DFT results

According to r²SCAN, Fe4Pd5 in No. 139 has a mean density of states in a window of roughly ±0.4 eV centred on EF of 0.817 states/eV per atom, a spin polarization near the Fermi level of -66.80 % and a largest local spin magnetic moment μ_spin of 3.311 μ_B. At the HSE06 level, the (100) surface of Au2Cu2SnBi in I4mm (6.3 Å film) (remark: doubtful: it includes the strain energy of another functional's geometry) shows an E_surf of 0.75 J/m².